Computed values

| compound | space group | case | functional | net unpaired spin on all carbon atoms combined [electrons] | net unpaired spin on all platinum atoms combined [electrons] | net unpaired spin on all silicon atoms combined [electrons] |
|---|---|---|---|---|---|---|
| 4H-SiC | P63mc | Pt on Si's site, 4H polytype, charge +1, spin 1/2, on the hexagonal site of Si, about Cs symmetry | DD-PBE0 on HSE06 geometries | 0.56 | 0.30 | 0.14 |